First-principles data

SnZnCa2 (P4/mmm), neutral interstitial calcium (Ca_i), 32-atom cell
functional: vdW-DF2
density of states within about 0.4 eV of the Fermi level: 0.498 states/eV per atom

InMg7 (C2/m), substitutional silver impurity at the indium site (Ag_In), 1 in 4
functional: r²SCAN
substitution energy: 0.24 eV

Ni3Cu2Ti (Imm2)
functional: r²SCAN
volume: 11.8 Å³ per atom

PbLi2GeSe4 (I-42m)
functional: r²SCAN
electron effective mass: 0.37 electron masses

Ga5Co6Ge (Cmmm)
functional: PET-OMat-S (machine-learned potential)
formation energy: -0.24 eV per atom

FeNi, slab cut parallel to the (110) plane, about 10 Å thick ({110} on the underlying cubic axes)
functional: GGA-PBEsol
density of states within about 0.2 eV of the Fermi level: 1.079 states/eV per atom
spin polarisation near the Fermi level: -66.98 %
largest spin moment on one atom: 2.958 μB

Sc6C2Bi3 (I4/mmm)
functional: GGA-PBEsol
volume: 21.1 Å³ per atom

Nb4O5 (P4_2/nmc), substitutional hafnium impurity at the niobium site (Hf_Nb), 1 in 16
functional: HSE
remark: doubtful: it includes the strain energy of another functional's geometry
substitution energy: -1.31 eV

dihafnium sulfide (Hf2S) (P-3m1)
functional: r²SCAN
lattice constant a: 3.429 Å
lattice constant c: 5.689 Å
density: 11.15 g/cm³
mean distance to the nearest neighbour: 2.593 Å
mean distance from Hf to its 3 nearest neighbours: 2.593 Å
measured: Hf2S (P63/mmc): density 11 g/cm³ (x-ray)

CuLaCaSSe2 (Cmcm), neutral sulfur monovacancy (V_S), 36-atom cell
functional: r²SCAN
largest shift of a host atom: 0.094 Å

Al2TaSr3O9 (P-3m1), substitutional zinc impurity at the aluminum site (Zn_Al), 1 in 6
functional: GGA-PBEsol
density of states within about 0.4 eV of the Fermi level: 0.466 states/eV per atom

BiIn2Pt9 (P4/mmm), neutral antisite bismuth on the indium sublattice (Bi_In), 24-atom cell, from the pure elements
functional: r²SCAN+SOC
remark: doubtful: it includes the strain energy of another functional's geometry
formation energy: 2.30 eV